How well do first-principles methods describe EuCl3 (P63/m)?

### Lattice constant a
| source | value | notes |
|---|---|---|
| experiment | 7.369 Å | hexagonal |
| experiment | 7.37 Å | hexagonal |
| experiment | 7.375 Å | hexagonal |
| DFT-PBEsol | 7.368 Å | calculated |

### Lattice constant c
| source | value | notes |
|---|---|---|
| experiment | 4.133 Å | hexagonal |
| experiment | 4.13 Å | hexagonal |
| experiment | 4.134 Å | hexagonal |
| DFT-PBEsol | 4.111 Å | calculated |

### Formation energy
| source | value | notes |
|---|---|---|
| experiment | -223.71 kcal/mol, or -2.4253 eV/atom | formation enthalpy, 298 K, solution calorimetry |
| experiment | -939.3 kJ/mol, or -2.434 eV/atom | formation enthalpy, hexagonal, 298 K |
| experiment | -220.4 kcal/mol, or -2.389 eV/atom | formation enthalpy, 298 K, critical evaluation of experiments |
| experiment | -936 kJ/mol, or -2.43 eV/atom | formation enthalpy, 298 K |
| r2SCAN+rVV10 | -2.365 eV/atom | calculated |
| DFT (r2SCAN) | -2.267 eV/atom | calculated |